DFT results

magnesium-doped ZrO₂ in the polar Pca2_1 phase, Mg on 3.12% of cation sites with compensating V_O on 1.56% of O sites, -3% biaxial strain relative to the polar phase's (001) plane, lowest-energy orientation for this phase, one Zr₃₁MgO₆₃ SQS cell by DFT-r2SCAN (remark: not checked against measurements) → calculated energy gap (counting any defect levels) 4.12 eV
SrTiO₃ (perovskite, 8 f.u. cell, 4 Ba in place of Sr), one quasi-random cell, (001) film clamped to the lattice of LaNiO3, space group P42mc by r2SCAN+rVV10 (remark: not checked against measurements; functionals give different forms of the perovskite cell; for one orientation of the dopants) → calculated energy gap 2.37 eV
5-layer stack of WSe2 in AbA BcB CbC BcB CaC stacking, stacking written from the bottom layer up, anion sites capitalized by HSE06 on r2SCAN+rVV10 geometries (remark: not checked against measurements) → calculated energy gap 1.62 eV
Hf₀.₅Zr₀.₅O₂ (Pca2₁) doped with Ti at 12.5% of the cation sublattice, zero pressure, one Hf₁₄Zr₁₄Ti₄O₆₄ SQS by HSE06 on r2SCAN+rVV10 geometries (remark: not checked against measurements) → calculated energy gap (counting any defect levels) 4.60 eV